At the DFT (r2SCAN) level, double perovskite Ba₂CdReO₆ shows an electron density-of-states effective mass of 5.2 m0, a CB effective density of states at 300 K of 3e+20 per cm³, an E(next same-spin CB) − E(lowest CB) of 0.07 eV, an energy separation to the opposite-spin conduction band minimum of 0.26 eV, an effective mass of holes of 5.6 m0 and a valence band DOS mass of 11 m0.
According to r2SCAN+rVV10, NaC10NF14 (P-1) has an electron density-of-states effective mass of 1.2 m0, a CB effective density of states at 300 K of 3.2e+19 per cm³, an energy separation to the next conduction band of 0.35 eV, a valence band DOS mass of 23 m0, an effective valence band density of states (300 K) of 2.7e+21 per cm³ and an energy separation between the two highest valence bands of 0.06 eV.
According to r2SCAN+rVV10, C₈H₁₂Cl₂CuN₆ (P2₁/c, no. 14) has an electron density-of-states effective mass of 7.3 m0, a CB effective density of states at 300 K of 4.9e+20 per cm³, an E(next same-spin CB) − E(lowest CB) of 0.00 eV, an energy separation to the opposite-spin conduction band minimum of 2.59 eV, an effective mass of holes of 20 m0 and a valence band DOS mass of 9.5 m0.
According to r2SCAN+rVV10, Rb2PbHg2Se4 (C2/m) has an electron density-of-states effective mass of 0.50 m0, a CB effective density of states at 300 K of 8.8e+18 per cm³, an energy separation to the next conduction band of 0.33 eV, an effective mass of holes of 1.0 m0, a valence band DOS mass of 3.5 m0 and an effective valence band density of states (300 K) of 1.6e+20 per cm³.
According to DFT (r2SCAN), MgAuF₅ (P1̄, no. 2) has an electron density-of-states effective mass of 11 m0, a CB effective density of states at 300 K of 8.9e+20 per cm³, an energy separation to the next conduction band of 3.91 eV, an effective mass of holes of 3.7 m0, a valence band DOS mass of 5.7 m0 and an effective valence band density of states (300 K) of 3.4e+20 per cm³.
At the DFT (r2SCAN) level, BiP5O14 (Pnma) shows an electron density-of-states effective mass of 6.1 m0, a CB effective density of states at 300 K of 3.8e+20 per cm³, an energy separation to the next conduction band of 0.00 eV, an effective mass of holes of 12 m0, a valence band DOS mass of 12 m0 and an effective valence band density of states (300 K) of 1e+21 per cm³.
At the DFT (r2SCAN) level, Li₂PbIrO₆ (R3, no. 146) shows an electron density-of-states effective mass of 1.8 m0, a CB effective density of states at 300 K of 5.9e+19 per cm³, an E(next same-spin CB) − E(lowest CB) of 0.50 eV, an effective mass of holes of 2.9 m0, a valence band DOS mass of 5.1 m0 and an effective valence band density of states (300 K) of 2.9e+20 per cm³.
According to r2SCAN+U, BaLaCoTaO₆ (Cm, no. 8) has an electron density-of-states effective mass of 4.6 m0, a CB effective density of states at 300 K of 2.5e+20 per cm³, an E(next same-spin CB) − E(lowest CB) of 0.57 eV, an effective mass of holes of 5.0 m0, a valence band DOS mass of 7.7 m0 and an effective valence band density of states (300 K) of 5.3e+20 per cm³.
According to r2SCAN+rVV10, Cs2S5 (P212121) has an electron density-of-states effective mass of 2.2 m0, a CB effective density of states at 300 K of 8.1e+19 per cm³, an energy separation to the next conduction band of 0.00 eV, an effective mass of holes of 6.7 m0, a valence band DOS mass of 6.1 m0 and an effective valence band density of states (300 K) of 3.8e+20 per cm³.
According to DFT (r2SCAN), BiInMoO₆ (P3̄1c, no. 163) has an electron density-of-states effective mass of 1.4 m0, a CB effective density of states at 300 K of 4.1e+19 per cm³, an energy separation to the next conduction band of 0.60 eV, an effective mass of holes of 0.56 m0, a valence band DOS mass of 0.54 m0 and an effective valence band density of states (300 K) of 1e+19 per cm³.
At the r2SCAN+rVV10 level, Sr₆AsP₂Cl₃ (C2/m, no. 12) shows an electron density-of-states effective mass of 1.1 m0, a CB effective density of states at 300 K of 2.9e+19 per cm³, an energy separation to the next conduction band of 0.47 eV, an effective mass of holes of 3.3 m0, a valence band DOS mass of 4.9 m0 and an effective valence band density of states (300 K) of 2.8e+20 per cm³.
According to r2SCAN+rVV10, C₁₂H₂₁NO₂ (P1̄, no. 2) has an electron density-of-states effective mass of 6.3 m0, a CB effective density of states at 300 K of 4e+20 per cm³, an energy separation to the next conduction band of 0.52 eV, a valence band DOS mass of 18 m0, an effective valence band density of states (300 K) of 1.9e+21 per cm³ and an energy separation between the two highest valence bands of 0.00 eV.
According to DFT (r2SCAN), Y₃ZrO₆ (R3̄, no. 148) has an electron density-of-states effective mass of 2.2 m0, a CB effective density of states at 300 K of 8.2e+19 per cm³, an energy separation to the next conduction band of 0.30 eV, an effective mass of holes of 1.6 m0, a valence band DOS mass of 1.5 m0 and an effective valence band density of states (300 K) of 4.7e+19 per cm³.
At the r2SCAN+rVV10 level, Tl₄PuSe₄ (C2/m, no. 12) shows an electron density-of-states effective mass of 5.6 m0, a CB effective density of states at 300 K of 3.3e+20 per cm³, an E(next same-spin CB) − E(lowest CB) of 0.04 eV, an energy separation to the opposite-spin conduction band minimum of 1.21 eV, an effective mass of holes of 0.92 m0 and a valence band DOS mass of 0.68 m0.
At the DFT (r2SCAN) level, GdYO₂S (P3m1, no. 156) shows an electron density-of-states effective mass of 1.4 m0, a CB effective density of states at 300 K of 4.2e+19 per cm³, an E(next same-spin CB) − E(lowest CB) of 0.16 eV, an effective mass of holes of 1.2 m0, a valence band DOS mass of 3.0 m0 and an effective valence band density of states (300 K) of 1.3e+20 per cm³.
According to r2SCAN+U, MgCoMn₃O₈ (R3̄m, no. 166) has an electron density-of-states effective mass of 2.2 m0, a CB effective density of states at 300 K of 8e+19 per cm³, an E(next same-spin CB) − E(lowest CB) of 0.01 eV, an energy separation to the opposite-spin conduction band minimum of 0.55 eV, an effective mass of holes of 3.9 m0 and a valence band DOS mass of 4.1 m0.